Computed values

filled skutterudite Fe₄LaP₁₂, Al_{Fe} defect, doped with 25% aluminum by DFT (PBE) => average DOS within approximately ±0.4 eV of the Fermi level 0.161 states/eV per atom